Simulation summary

Crystal  Space group  Theory  Result
Ga3LaSr  Cmcm  r2SCAN  lanthanum 5d occupation number per atom 1.9; centroid of the occupied La 5d PDOS (E_F = 0) -1.71 eV; lanthanum 4f occupation number per atom 0.1; centroid of the occupied La 4f PDOS (E_F = 0) -1.33 eV; gallium 4s occupation number per atom 1.1; centroid of the occupied Ga 4s PDOS (E_F = 0) -6.25 eV
CeCoF6K  P-31c  r²SCAN+U  cobalt 3d occupation number per atom 7.1; occupied Co 3d band centre relative to the VBM -4.00 eV; fluorine 2p occupation number per atom 5.6; occupied F 2p band centre relative to the VBM -5.38 eV